Computed values

H2* → 2 H* on Cp-precovered Rh(211) (2.2 Cp/nm²), 1.78 nm² of surface per periodic cell | optB88-vdW//rev-vdW-DF2 (remark: the same calculation in rev-vdW-DF2 missed its lab check on clean surfaces' barriers; the layer rearranges into a higher form than its reference, and a lower one may exist; it may split as it lands) | activation barrier relative to the adsorbed reactant 0.37 eV
reaction H2* → 2 H* on Al-terminated Al3Ta(110) precovered with 21.5 H per nm², 1.4 nm² of surface per periodic cell | r2SCAN+rVV10//rev-vdW-DF2 (remark: the same calculation in rev-vdW-DF2 missed its lab check on clean surfaces' barriers; the barrier may be too high, as the path starts above the reactants' lowest state; the layer rearranges into a higher form than its reference, and a lower one may exist; the layer is metastable) | activation barrier relative to the adsorbed reactant 1.35 eV | transition-state energy relative to the gas-phase reactant 1.28 eV | ΔETS relative to the clean surface (gas-phase reference for both) 0.32 eV